{"compound": "gaseous Zr(NH2)2", "system": "name: diamidozirconium", "method": "binary-encounter-Bethe (BEB) theory on Hartree-Fock orbitals with an ωB97M-V threshold", "remark": "not checked against measurements; its ionization threshold is unsure; Hartree-Fock's electronic state may differ from DFT's; a ground state's spin is unsure; spin-contaminated", "electron-impact ionisation rate coefficient for Maxwellian electrons at kT = 2 eV [m³/s]": 1.9e-15, "electron-impact ionisation rate coefficient for Maxwellian electrons at kT = 3 eV [m³/s]": 8e-15, "electron-impact ionisation rate coefficient for Maxwellian electrons at kT = 5 eV [m³/s]": 3e-14, "electron-impact ionisation rate coefficient for Maxwellian electrons at kT = 10 eV [m³/s]": 1e-13}
{"compound": "the gas-phase dissociative ionization e⁻ + WHF2 → WF2⁺ + H + 2 e⁻", "method": "ωB97M-V//ωB97X-D3(BJ)", "remark": "not checked against measurements; a ground state's spin is unsure", "thermodynamic threshold (T = 0 K) [eV]": 11.16}